| Compound | Symmetry | System | Theory | Volume per atom [Å^3/atom] |
|---|---|---|---|---|
| GeSb2Te4 | I-4m2 | at 0.5 GPa | DFT-LDA | 30 |